Simulation summary

Compound & Symmetry & Method & Gap slope with pressure [meV/GPa] & Theoretical gap slope with log volume [eV] & Theoretical least direct gap slope with log volume [eV] & Hydrostatic bulk modulus [GPa] \\
\hline
ZrSnO$_4$ & No. 119 & r²SCAN & 42.0 & -7.46 & -9.39 & 177 \\
C5H10Br2O2 & P21/c & r²SCAN+rVV10 & -23.5 & 0.32 & 0.44 & 13.5 \\
Ba$_3$TaN$_3$Cl$_2$ & No. 185 & r²SCAN & -13.0 & 0.76 & 0.63 & 58.3 \\
La2(CN2)NCl & Cmmm & r²SCAN & 1.8 & -0.14 & -0.82 & 77.3 \\